Computed values

amorphous SiO2 with 4.1 OH per nm², carrying the product of O-H* + Ru(EtCp)(dmpd) → O-Ru(EtCp)* + Hdmpd, reaction Ru(EtCp)* + H2 → RuH(EtCp)* + H* (with that H on an atom that held the fragment), 1.45 nm² periodic slab, gas held at 10 Pa
functional: transition-state theory on ωB97M-V//r2SCAN+rVV10
remark: not checked against measurements; one patch of a glass that a learned potential made; the precursor's own reaction is doubtful; the reference surface isn't in its lowest form; the reference surface relaxed to a lower form; the slab has a lower form
log10[k(250 °C)/s⁻¹] for the adsorbed precursor state reacting: 4.0

OH-terminated amorphous Al2O3 (7.2 OH nm⁻²), reaction C3H7Cl2OSi* + H2 → C3H8Cl2OSi + H* at a full inhibitor layer of trichloro(propyl)silane (bound by Si(nPr)Cl3 + H* → SiC3H7Cl2* + HCl; 2.7 per nm²), 1.11 nm² periodic slab, gas held at 10 Pa
functional: transition-state theory on ωB97M-V//r2SCAN+rVV10
remark: r2SCAN+rVV10 missed its lab check on layers' densities and losses; one patch of a glass that a learned potential made; the slab has a lower form; with estimated vibrations
log10[k(250 °C)/s⁻¹] for the adsorbed precursor state reacting: -12.0

amorphous Si3N4 with surface densities of 4.3 NH2 and 4.3 NH per nm², reaction MoO2Br2 → MoO2Br2* (in which the surface's Si-N bond parts), 1.16 nm² periodic slab, gas held at 10 Pa
functional: transition-state theory on optB88-vdW//r2SCAN+rVV10
remark: r2SCAN+rVV10 missed its lab check on sticking probabilities; its edge-sharing tetrahedra may be unusually reactive; one patch of a glass that a learned potential made; the slab has a lower form; with estimated vibrations
log10[k(250 °C)/s⁻¹] for the adsorbed precursor state reacting: 2.4

OH-terminated amorphous HfO2 (6.7 OH nm⁻²), reaction imidazole → N2C3H3* + H* (by N-H scission), 1.19 nm² periodic slab, gas held at 10 Pa
functional: transition-state theory on ωB97M-V//r2SCAN+rVV10
remark: r2SCAN+rVV10 missed its lab check on sticking probabilities; one patch of a glass that a learned potential made; with estimated vibrations
log10[k(250 °C)/s⁻¹] for the adsorbed precursor state reacting: 6.5

clean Ru(0001), reaction Ru(tmm)(CO)3 → Ru(tmm)(CO)2* + CO* (Ru(tmm)(CO)3 = tricarbonyl(trimethylenemethane)ruthenium) at a full inhibitor layer of methanesulfonic acid (bound by MeSO3H → CH3SO3* + ½ H2; 5.7 per nm²), less one molecule per cell,, 1.57 nm² periodic slab, gas held at 10 Pa
functional: transition-state theory on optB88-vdW//r2SCAN+rVV10
remark: not checked against measurements; a structure isn't fully relaxed; a surface atom is drawn up, over an unknown barrier; from a constrained structure, not a true saddle; the inhibitors move aside, over an unknown barrier; with estimated vibrations
log10[k(250 °C)/s⁻¹] for the adsorbed precursor state reacting: -22.3